- InGaZnO4 in the amorphous state, O atom (bonded to 2 In, 1 Ga and 1 Zn at 1.84 to 2.27 Å), pristine structure from quench run 4: HSE06 on r2SCAN geometries (remark: such values missed their lab check; a learned potential made the glass) quadrupole coupling C_Q of ¹⁷O -2.92 MHz